{"compound": "amorphous indium zinc oxide with an atomic In:Zn ratio of 2:1", "system": "O atom (bonded to 1 In and 3 Zn; 3.42 Å from the defect) at an O vacancy holding one H (charge +1; as H on metal; the missing O was bonded to 3 In; nearest metals In at 1.7 Å, In at 2.0 Å, In at 3.3 Å, Zn at 3.5 Å and In at 3.6 Å)", "method": "DFT-r2SCAN", "remark": "not checked against measurements; a learned potential made the glass; includes a lasting rearrangement of the glass; without the cell's charged background, about 0.2 eV higher per unit of positive charge; with the core hole its sign may differ", "initial-state contribution to the O 1s binding energy shift from the average over O atoms in the defect-free film [eV]": 0.40, "O 1s binding energy shift in the initial-state approximation, relative to the same atom without the defect [eV]": -0.04}
{"compound": "zincite (ZnO)", "system": "Sn_Zn–Si_Zn pair, ground-state configuration in each charge state", "method": "DFT-HSE06", "remark": "not checked against measurements", "formation energy relative to the unstrained crystal at -1.5% hydrostatic volume strain, charge +2, Fermi energy at the valence band edge [meV]": 144, "formation energy relative to the unstrained crystal at +1.5% hydrostatic volume strain, charge +2, Fermi energy at the valence band edge [meV]": -146, "strain-induced shift in formation energy under -2% in-plane biaxial strain on (001), q = +2, EF = E_VBM [meV]": 116, "strain-induced shift in formation energy under +2% in-plane biaxial strain on (001), q = +2, EF = E_VBM [meV]": -189, "formation enthalpy change of the defect in charge state +2 with uniaxial loading along [100] to -1% strain, preferred orientation, Fermi energy at the valence-band edge [meV]": 27, "formation enthalpy change of the defect in charge state +2 with uniaxial loading along [100] to +1% strain, preferred orientation, Fermi energy at the valence-band edge [meV]": -5}
{"compound": "gas-phase dissociation WCl5(OSiMe3) → WCl5 + OSiMe3", "method": "r²SCAN-D4//ωB97X-D3(BJ)", "remark": "not checked against measurements", "bond dissociation energy (BDE) at 0 K [eV]": 3.68}
{"compound": "Ti5Si3", "space_group": "P63/mcm", "system": "added Ag atom, having taken the site of one Si, which it pushed off", "method": "DFT-r2SCAN", "magnetic moment on the Ag atom [μ_B]": 0, "trace of the relaxation volume tensor [Å³]": 18.6, "shortest Ag-Ti interatomic distance [Å]": 2.68, "shortest Ag-Si interatomic distance [Å]": 2.95}
{"compound": "GaAs (F-43m) with Y on 1.56% of the Ga sites (3.4×10²⁰ cm⁻³)", "system": "periodic array of neutral dopants, at the undoped r2SCAN lattice, no spin-orbit coupling", "method": "LAK on r²SCAN geometries", "remark": "not checked against measurements", "doping-induced valence band edge shift (aligned at the host cores) [eV]": -0.027, "Bloch character retained by the valence band edge [%]": 99, "proportion of the VBM wavefunction residing on Y [%]": 1.6, "CBM shift upon doping, with host-core alignment [eV]": 0.011, "CBM spectral weight [%]": 95, "Y-projected weight of the conduction-band edge [%]": 0.1}
{"compound": "VSi2", "space_group": "P6222", "system": "F trapped at a vacancy of Si, F next to 2 V and 4 Si, including the vacancy's formation, F taken from F2 gas, removed Si referred to the pure element", "method": "r²SCAN+rVV10 on rescaled r²SCAN geometries", "remark": "not checked against measurements", "E_sol (no ZPE) [eV]": 0.52, "solution energy E_sol with r²SCAN ZPE [eV]": 0.54}
{"compound": "amorphous mixed oxide of indium, gallium and zinc in the atomic proportions 2:1:3", "system": "O atom (bonded to 1 In and 3 Zn; 2.88 Å from the defect) at interstitial H (charge -1; as a hydroxyl; nearest metals Zn at 2.5 Å, Zn at 2.6 Å, Zn at 2.6 Å, Ga at 2.7 Å and In at 2.7 Å)", "method": "LAK on r²SCAN geometries", "remark": "such values missed their lab check; a learned potential made the glass; it may ionize in a larger cell; metals trap two of the electrons, and in HSE06 such forms are almost never as stable as charge +1", "nuclear quadrupole coupling constant C_Q of ¹⁷O [MHz]": -1.91}
{"compound": "polar orthorhombic (Pca21) Hf₀.₅Zr₀.₅O₂ with Pr on 6.25% of the cation sites and compensating vacancies on 1.56% of the O sites", "system": "unstressed, one Hf₁₅Zr₁₅Pr₂O₆₃ special quasi-random structure, single-domain, long axis labelled 1, positive 3 along the polarization relative to the fluorite parent phase", "method": "DFT-HSE06", "remark": "not checked against measurements", "d33 [pm/V]": -1.9, "d31 [pm/V]": -4.1, "d32 [pm/V]": -2.3, "d15 [pm/V]": -5.0, "d24 [pm/V]": 6.2, "substrate-clamped piezoelectric response d33,f along c [pm/V]": -3.72}